C at a Σ17(530)[001] STGB of bcc W, most stable interstitial site, one solute atom per 0.88 nm²
functional: DFT (r2SCAN)
remark: this method missed its lab check
segregation energy from an interstitial site in bulk W (negative if bound): -2.83 eV